Compound, Symmetry, Functional, DD-r2SCANH minimum direct gap minus fundamental gap [eV]
Ag2GePbS4, Ama2, DD-r2SCANH with spin-orbit coupling, 0.07
O9Sc2Si3, P6_3/mcm, DD-r2SCANH, 0.04
Mg3O4Zn, Cm, DD-r2SCANH with spin-orbit coupling, 0.00
HfN2Zn, P3m1, DD-r2SCANH with spin-orbit coupling, 0.37